Computed values

A (112̄0) slab of ordered ZnS₀.₅Se₀.₅ in R3m, no. 160 (film thickness 3.9 Å) was studied in r2SCAN+rVV10, where its ionization potential equals 6.17 eV.
Within PBE+D3(BJ), a (0001) slab of akimotoite (MgSiO₃) in R3̄, no. 148 (film thickness 9.1 Å) is found to have a calculated smallest direct gap of 4.525 eV. When bulk MgSiO3 (enstatite, Pbca) is measured, the band gap is 8.8 eV (300 K, normal-incidence specular reflectance).
A (1 0 0) slab of LaCuOSe in P4/nmm, no. 129 (film thickness 4.0 Å) was studied in DFT (PBEsol), where its surface energy equals 0.74 J/m².
Within SevenNet-l3i5 (machine-learned potential), K₄TaBiSb₂O₁₂ in I4/mmm, no. 139 is found to have a volume of 13.6 Å³ per atom.
A (101̄0) slab of Ti₂CrN₃ in P3̄m1, no. 164 (film thickness 5.1 Å) was studied in DFT-LDA, where its net moment equals 0.12 μB per atom.
Within PET-OMAD-S (machine-learned potential), Cd2MgSeTe2 in P3m1 is found to have an energy of formation of -0.60 eV per atom.
Ga3Te4 in Fd-3m was studied in SCAN (remark: doubtful: it includes the strain energy of another functional's geometry), where its energy of formation equals -0.14 eV per atom.
ordered AlAs₀.₅Sb₀.₅ in Cm, no. 8 was studied in PET-OMat-S (machine-learned potential), where its lowest optical phonon at the zone centre (negative if imaginary) equals 51.29 cm⁻¹.
Within DFT-LDA, Al at the Mg position in ordered CsMgBr₁.₅I₁.₅ in P6̄m2, no. 187 (1/6 substitution) (remark: doubtful: it includes the strain energy of another functional's geometry) is found to have a substitution energy of 2.52 eV.
A (112̄0) slab of ordered BiTe₀.₅Se₀.₅ in R3̄m, no. 166 (film thickness 7.0 Å) was studied in DFT (PBEsol), where its mean distance to the nearest neighbour equals 2.966 Å, its distance between the film's outermost nuclei equals 4.572 Å and its shortest distance between two atoms equals 2.898 Å.
Within DFT-LDA, a two-dimensional (2D) nanosheet of ordered Hf₀.₅Ti₀.₅S₂ in P2/m, no. 10 (1-layer-thick film) is found to have an electron affinity of 5.90 eV.
Within DFT (PBE), a (101̄0) slab of TaMoN₂ in P3̄m1, no. 164 (film thickness 5.0 Å) (remark: doubtful: it includes the strain energy of another functional's geometry) is found to have a surface energy of 1.91 J/m².